{"formula": "Cu2Ni3Sn2", "sg": "Cm", "case": "(010) surface, 5.8 Å film", "xc": "HISS", "work function [eV]": 4.3}
{"formula": "Ag₃In₂La", "sg": "P6₃/mmc", "case": "(101̄0)-oriented surface, 4.1 Å slab", "xc": "PBEsol", "work function [eV]": 4.0}
{"formula": "Al₅Ru₆Ti", "sg": "Cmmm", "case": "(010)-oriented surface, 19.0 Å slab", "xc": "optPBE-vdW", "work function [eV]": 4.9}
{"formula": "NiRh₈", "sg": "I4/mmm", "case": "(001)-oriented surface, 3.8 Å slab", "xc": "HISS", "work function [eV]": 5.2}
{"formula": "IrB", "sg": "P4/nmm", "case": "(100) surface, 12.8 Å film", "xc": "PBEsol", "work function [eV]": 5.2}
{"formula": "CoSn₂ (cobalt distannide)", "sg": "I4/mcm", "case": "(101)-oriented surface, 4.1 Å slab", "xc": "r2SCAN+rVV10", "remark": "doubtful", "work function [eV]": 4.4}
{"formula": "Ni₂Ti₃", "sg": "P4/mmm", "case": "(110)-oriented surface, 8.4 Å slab", "xc": "r2SCAN", "work function [eV]": 3.9}
{"formula": "RhAs", "sg": "Pnma", "case": "(100) surface, 5.6 Å film", "xc": "r2SCAN", "work function [eV]": 5.0}
{"formula": "BaGa₂Si₂Sr₂", "case": "thin (010)-oriented layer, around 12 Å in thickness, indices relative to the ordered structure's axes, outermost Ba exchanged for Na", "xc": "PBEsol", "work function [eV]": 3.2}
{"formula": "Hf₅In₂Nb", "sg": "I4/mmm", "case": "(100)-oriented surface, 6.5 Å slab", "xc": "PBEsol", "work function [eV]": 4.1}
{"formula": "Ba2Au", "sg": "I4/mcm", "case": "(100) surface, 15.7 Å film", "xc": "r2SCAN", "work function [eV]": 2.3}
{"formula": "ordered YGa₀.₂Al₀.₈", "sg": "P4/mmm", "case": "(101)-oriented surface, 10.5 Å slab", "xc": "PBEsol", "work function [eV]": 3.5}
{"formula": "Ag₃Pd₄", "sg": "I4/mmm", "case": "(001)-oriented surface, 14.0 Å slab", "xc": "r2SCAN+D3(BJ)-ATM", "work function [eV]": 4.3}
{"formula": "Ag₂Cu₅", "sg": "R3̄m", "case": "(112̄0)-oriented surface, 4.0 Å slab", "xc": "HSE06", "work function [eV]": 4.2}
{"formula": "BiMg₄Pd", "sg": "C2/c", "case": "(001)-oriented surface, 10.5 Å slab", "xc": "r2SCAN", "work function [eV]": 3.7}
{"formula": "AlGa₅Mg₆", "sg": "Immm", "case": "(001)-oriented surface, 12.8 Å slab", "xc": "r2SCAN+D3(BJ)+SOC", "work function [eV]": 3.8}
{"formula": "Bi₄SY₅", "sg": "I4/m", "case": "(001)-oriented surface, 9.2 Å slab", "xc": "PBEsol", "work function [eV]": 3.6}
{"formula": "W2Se3Te", "sg": "Pm", "case": "sheet, 2 layers", "xc": "r2SCAN+rVV10", "remark": "doubtful", "work function [eV]": 5.3}
{"formula": "AgCuNiSn", "sg": "R3̄m", "case": "(101̄0)-oriented surface, 5.0 Å slab", "xc": "HSE06", "work function [eV]": 4.4}
{"formula": "Pd₂Sb₂Sr", "case": "thin (100)-oriented layer, approx. thickness 14 Å, Pt instead of the outermost Pd", "xc": "PBEsol", "work function [eV]": 4.1}
{"formula": "C₂NTaZr₂", "sg": "P3m1", "case": "(112̄0)-oriented surface, 6.5 Å slab", "xc": "r2SCAN", "work function [eV]": 3.3}
{"formula": "Au₃Ga₂Y", "sg": "C2/m", "case": "(100)-oriented surface, 15.2 Å slab", "xc": "LDA", "work function [eV]": 4.6}
{"formula": "Fe₃GeSn", "case": "thin (101̄1)-oriented layer, thickness ≈ 8 Å, indices referred to the ordered cell", "xc": "mBEEF", "work function [eV]": 4.7}
{"formula": "Sc3RhAu2", "sg": "P4/mmm", "case": "(101) surface, 9.4 Å film", "xc": "vdW-DF3-opt2", "work function [eV]": 3.8}